Calculated properties

Compound  Case  Method  Remark  log10 k_fwd (k_fwd in s⁻¹, adsorbed reactant) at 250 °C
dried a-SiO₂ substrate with strained Si exposed at the surface and free OH at 1.4 groups/nm²  reaction O-H* + SiMe3(NMe2) → O-SiMe3* + HNMe2 (SiMe3(NMe2) = (dimethylamino)trimethylsilane), 1.45 nm² periodic slab, gas held at 10 Pa  transition-state theory on rev-vdW-DF2//r²SCAN+rVV10  this method missed its lab check on sticking probabilities; one patch of a glass that a learned potential made; the slab has a lower form; with estimated vibrations  2.2